{"formula": "AsBrTa", "sg": "R3m", "xc": "LDA", "remark": "doubtful: it includes the strain energy of another functional's geometry", "E_form [eV per atom]": -0.5}
{"formula": "ordered CaBe₂As₁.₅P₀.₅", "sg": "Cm", "xc": "PBE", "E_form [eV per atom]": -0.6}
{"formula": "ordered Sb₂Se₁.₅Te₁.₅", "sg": "C2/m", "xc": "PBEsol", "E_form [eV per atom]": -0.2}
{"formula": "intermetallic NbNiAl₂", "sg": "I4̄m2", "xc": "PBE", "E_form [eV per atom]": -0.3}
{"formula": "ordered Sc₀.₇₅Al₀.₂₅N", "sg": "C2/m", "xc": "r2SCAN+D3(BJ)", "remark": "doubtful: it includes the strain energy of another functional's geometry", "E_form [eV per atom]": -2.0}
{"formula": "intermetallic AgPt₃Au₂", "sg": "C2", "xc": "rev-vdW-DF2", "remark": "doubtful: it includes the strain energy of another functional's geometry", "E_form [eV per atom]": 0.0}
{"formula": "BiLaOSe₂", "sg": "P4/nmm", "xc": "PBEsol", "E_form [eV per atom]": -1.8}
{"formula": "Ta3Nb2C5", "sg": "R-3m", "xc": "PBE", "remark": "doubtful: it includes the strain energy of another functional's geometry", "E_form [eV per atom]": -0.7}